First-principles data

barium cerium arsenide (BaCeAs$_2$) [R$\bar{3}$m, rhombohedral], (10$\bar{1}$4) surface by r2SCAN+rVV10 -> surface energy γ 0.7 J/m^2